Computed values

With r²SCAN, we obtain for MnCs3H5 (I4/mcm) a maximum local spin moment of 3.694 μB.

Calculations on a (010)-oriented Au2Rb2SeTe surface (Amm2) (10.5 Å thick) with PET-MAD-S 1.6 (machine-learned potential) (remark: doubtful: the cells may differ in a second way, such as a distortion that only some of them made, so their differences needn't come from the stated change) yield a γ_surf of 0.18 J/m2.

With SOGGA, we obtain for CaRh2Ge2 (P4/nmm) an average DOS within approximately ±0.2 eV of the Fermi level of 0.452 states/eV per atom.

Calculations on gallium substituting for cobalt (GaCo) in monoclinic CoPb2TeO6 (C2/m) (substituted fraction x = 1/4) with r²SCAN yield an a of 9.778 angstrom, a unit-cell edge length b of 5.661 angstrom, a cell parameter along the c axis of 5.721 angstrom, an average nearest-neighbor distance at the 6-coordinate dopant site of 2.029 angstrom and a change in cell volume per atom of -0.012 %.